First-principles data

With PBEsol, we obtain for the band of the bend of OH bonded to two Hf (the higher in wavenumber of 2 such; one mode per cell) at the reacting site after the step Hf-O-H* + HfCl4 → Hf-O-HfCl3* + HCl (earlier: HfCl4 binds at O-H and loses Cl as HCl, then H2O replaces the grafted group's Cl with OH, releasing HCl (three times)) on α-cristobalite SiO2(101) with 4.9 single silanols per nm² (1.6 nm² cell) (remark: not checked against measurements; the product may have lower forms) an IIR per cell (E ⊥ surface) of 44 km/mol.